According to HSE06 on r²SCAN geometries, a Ga atom (bonded to 5 O; 3.89 Å from the defect) at interstitial H (charge -1; as H on metal; nearest metals Ga at 1.5 Å, Ga at 2.5 Å, Ga at 2.8 Å, Ga at 3.2 Å and Ga at 3.4 Å) in non-crystalline Ga2O3 (remark: such values missed their lab check; a learned potential made the glass; usually not the lowest form at this charge) has a ⁷¹Ga quadrupole coupling constant (C_Q) of -23.0 MHz.
According to HSE06 on r²SCAN geometries, a Ga atom (bonded to 5 O; 3.66 Å from the defect) at interstitial H (charge -1; as H on metal; nearest metals Ga at 1.5 Å, Ga at 2.4 Å, Ga at 2.8 Å, Ga at 3.1 Å and Ga at 3.3 Å) in amorphous InGaZnO_x (In/Ga/Zn molar ratio 2/3/1) (remark: such values missed their lab check; a learned potential made the glass; usually not the lowest form at this charge; includes a lasting rearrangement of the glass) has a ⁷¹Ga quadrupole coupling constant (C_Q) of 13.9 MHz.
At the r²SCAN with semicore states level, a Ga atom (bonded to 4 O at 1.82 to 1.90 Å) (the lower in coupling of 2 such) in amorphous ternary oxide containing gallium and zinc in a mole ratio of 2 to 1 (defect-free, quenched sample 4) (remark: such values missed their lab check; a learned potential made the glass) shows a ⁷¹Ga quadrupole coupling constant (C_Q) of -18.0 MHz.
At the HSE06 on r²SCAN geometries level, a Ga atom (bonded to 4 O; 3.80 Å from the defect) at an O vacancy (charge 0; the missing O was bonded to 3 Ga; nearest metals Ga at 1.5 Å, Ga at 1.6 Å, Ga at 2.3 Å, In at 3.5 Å and Ga at 3.7 Å) in amorphous ternary oxide containing indium and gallium in a mole ratio of 1 to 5 (remark: such values missed their lab check; a learned potential made the glass) shows a ⁷¹Ga quadrupole coupling constant (C_Q) of -27.8 MHz.
At the r²SCAN level, a Ga atom (bonded to 6 O; 3.44 Å from the defect) at interstitial H (charge -1; as H on metal; nearest metals Ga at 1.6 Å, Zn at 1.8 Å, Ga at 2.8 Å, Ga at 2.9 Å and Ga at 3.0 Å) in amorphous InGaZnO_x (In/Ga/Zn molar ratio 1/4/1) (remark: such values missed their lab check; a learned potential made the glass; usually not the lowest form at this charge) shows a ⁷¹Ga quadrupole coupling constant (C_Q) of 18.8 MHz and an electric field gradient asymmetry parameter of 0.79.
According to LAK on r²SCAN geometries, a Ga atom (bonded to 4 O at 1.81 to 1.89 Å) in amorphous ternary oxide containing indium and gallium in a mole ratio of 1 to 2 (defect-free, quenched sample 7) (remark: such values missed their lab check; a learned potential made the glass) has a ⁷¹Ga quadrupole coupling constant (C_Q) of 20.5 MHz.
According to LAK on r²SCAN geometries, a Ga atom (bonded to 4 O at 1.81 to 1.86 Å) (the 2nd highest in coupling of 3 such) in amorphous Ga-Zn oxide (Ga:Zn = 5:1) (defect-free, quenched sample 8) (remark: such values missed their lab check; a learned potential made the glass) has a ⁷¹Ga quadrupole coupling constant (C_Q) of 10.0 MHz.